First-principles data

Task: estimate the r2SCAN meta-GGA result for InGaSe3 (Cc).
Answer: mean atomic volume 27.5 Å³/atom

Task: estimate the PET-OMAD-S (machine-learned potential) result for ordered In₀.₂₅Al₀.₇₅As₀.₅Sb₀.₅ (R3m, no. 160).
Answer: G_Hill 28.29 GPa, Hill Young's modulus EH 72.22 GPa, elastic stiffness coefficient c11 96.26 GPa, elastic stiffness coefficient c12 34.27 GPa, elastic stiffness coefficient c13 29.29 GPa and elastic stiffness coefficient c33 105.9 GPa

Task: estimate the r2SCAN meta-GGA result for TiW2Nb3C3 (R3).
Answer: mean atomic volume 13.3 Å³/atom

Task: estimate the r2SCAN+D4 result for Al₂SSe₂ (Imm2, no. 44) (remark: doubtful: it includes the strain energy of another functional's geometry).
Answer: formation energy per atom -1.09 eV atom⁻¹

Task: estimate the PBEsol+D3(BJ) result for Ba₅Bi₂OTe (P4/mmm, no. 123) (remark: doubtful: it includes the strain energy of another functional's geometry).
Answer: formation energy per atom -1.53 eV atom⁻¹

Task: estimate the rVV10 result for indium tin telluride (InSnTe₃) (P3̄1m, no. 162).
Answer: formation energy per atom -0.15 eV atom⁻¹

Task: estimate the LAK result for platinum nickel silicide (PtNiSi) (F4̄3m, no. 216) (lattice parameters set to PtPdSi values).
Answer: electron spin polarization in an energy window around EF 26.82 %

Task: estimate the r2SCAN meta-GGA result for potassium copper fluoride (KCuF₂) (I4̄2d, no. 122) (remark: without LO-TO splitting).
Answer: top zone-centre optical mode 369 cm-1

Q: What does r2SCAN+SOC give for yttrium platinum telluride (Y₂PtTe) (R3̄m, no. 166)?
A: The formation energy per atom is -1.44 eV atom⁻¹.

Q: What does PET-MAD-S 1.6 (machine-learned potential) give for Al₄N₃P (Pmm2, no. 25)?
A: The bulk elastic modulus is 156 GPa.

Q: What does DFT (PBEsol) give for Sr3PdAs4 (Immm) (+2.4% biaxial strain in the (001) plane, other dimensions held)?
A: The lowest ω_opt(Γ) (< 0 if imaginary) is 52.92 cm-1.

Q: What does LAK give for Mg4Ag3PtSb4 (P-43m)?
A: The formation energy per atom is -0.29 eV atom⁻¹.

Task: estimate the HSE06 hybrid DFT result for Mg₂Cd₂Zn₂SO₅ (C2, no. 5).
Answer: theoretical band gap 1.93 eV

Task: estimate the HSE06 hybrid DFT result for D022 TaPd₃ ((001) in-plane biaxial strain of +3%).
Answer: electronic DOS in a window of about ±0.2 eV centered on the Fermi energy 0.297 states/eV per atom, average electron speed at the Fermi level 6.515 10⁵ m/s, strain energy 25.89 meV per atom and average in-plane normal stress (+ tensile, − compressive) 8.478 GPa

Q: What does PET-MAD-S 1.6 (machine-learned potential) give for beryllium cadmium oxide (BeCdO₂) (Pmn2₁, no. 31) (remark: without LO-TO splitting)?
A: The top zone-centre optical mode is 844 cm-1.

Task: estimate the SevenNet-0 (machine-learned potential) result for TiZnNi₆ intermetallic (Cmmm, no. 65) (lattice parameters set to ZrTiNi₆ values) (remark: without LO-TO splitting).
Answer: top zone-centre optical mode 228 cm-1